Computed values

initially unpassivated, dimerized silicon (100) in the buckled p(2×2) structure, after taking up 5.1 HCl per nm² by adsorption, 1.18 nm² slab cell
functional: r2SCAN+rVV10
remark: a rebuilt layer, which a real surface needn't reach
mean Bader charge before the modification, lifted surface Si bonded to 3 Cl of the added atoms: -0.36 e
average Bader charge after modification on lifted surface Si bonded to 3 added Cl: 1.90 e

F-substituted rutile SnO₂(110) (initially bare, 7.0 O/nm² replaced, 2 F per O), 1.29 nm² slab cell
functional: r2SCAN+rVV10
remark: a rebuilt layer, which a real surface needn't reach; sensitive to the slab's thickness
mean net atomic charge (Bader) before modification, surface Sn that gains 2 added F neighbors: 2.55 e
q_Sn from Bader analysis, averaged over surface Sn with 2 bonded added F, after modification: 2.68 e
average backbond length to O before the modification for surface Sn bound to 2 of the added F (intact backbonds only): 2.084 Å
mean bond distance from surface Sn carrying 2 added F to its back-bonded O neighbours, intact bonds, after modification: 2.047 Å

monolayer H-terminated Ge(110) (one H per top Ge atom) after uptake of a further 1.5 H atoms per nm², 1.36 nm² slab cell
functional: r2SCAN+rVV10
remark: a rebuilt layer, which a real surface needn't reach
mean net atomic charge (Bader) before modification, surface Ge that gains 1 added H neighbors: 0.15 e
q_Ge from Bader analysis, averaged over surface Ge with 1 bonded added H, after modification: 0.48 e
mean interatomic distance, prior to modification, along the Ge–Ge back bonds that stay intact, for surface Ge binding 1 added H: 2.441 Å
average backbond length to Ge after the modification for surface Ge bound to 1 of the added H (intact backbonds only): 2.439 Å

GaAs(110) surface carrying 17.7 adsorbed bromine atoms per nm², with no adsorbates beforehand, 1.35 nm² slab cell
functional: r2SCAN+rVV10
remark: a lower structure may exist; a rebuilt layer, which a real surface needn't reach
mean Bader charge before the modification, lifted surface Ga bonded to 2 Br of the added atoms: 0.73 e
average Bader charge after modification on lifted surface Ga bonded to 2 added Br: 1.07 e
mean d(Ga–As) of intact back bonds before modification (lifted surface Ga bearing 2 added Br): 2.471 Å
mean d(Ga–As) of intact back bonds after modification (lifted surface Ga bearing 2 added Br): 2.399 Å

otherwise bare anatase TiO₂(001) slab carrying 10.9 adsorbed HF per nm², 1.28 nm² slab cell
functional: r2SCAN+rVV10
remark: a rebuilt layer, which a real surface needn't reach; the starting surface has a lower form
mean net atomic charge (Bader) before modification, surface Ti that gains 1 added F neighbors: 2.31 e
q_Ti from Bader analysis, averaged over surface Ti with 1 bonded added F, after modification: 2.38 e
average backbond length to O before the modification for surface Ti bound to 1 of the added F (intact backbonds only): 1.945 Å
mean bond distance from surface Ti carrying 1 added F to its back-bonded O neighbours, intact bonds, after modification: 1.920 Å

surface formed by adsorbing HBr on bare GaN(10-10) at an areal density of 1.0 nm⁻², 0.99 nm² slab cell
functional: r2SCAN+rVV10
mean net atomic charge (Bader) before modification, surface Ga that gains 1 added Br neighbors: 1.55 e
q_Ga from Bader analysis, averaged over surface Ga with 1 bonded added Br, after modification: 1.63 e
average backbond length to N before the modification for surface Ga bound to 1 of the added Br (intact backbonds only): 1.867 Å
mean bond distance from surface Ga carrying 1 added Br to its back-bonded N neighbours, intact bonds, after modification: 1.943 Å

4H polytype SiC(11-20), adsorbed H coverage 22.4 nm⁻² on the initially clean surface, 1.07 nm² slab cell
functional: r2SCAN+rVV10
remark: a rebuilt layer, which a real surface needn't reach
mean net atomic charge (Bader) before modification, surface C that gains 1 added H neighbors: -2.80 e
q_C from Bader analysis, averaged over surface C with 1 bonded added H, after modification: -2.20 e
average backbond length to Si before the modification for surface C bound to 1 of the added H (intact backbonds only): 1.820 Å
mean bond distance from surface C carrying 1 added H to its back-bonded Si neighbours, intact bonds, after modification: 1.868 Å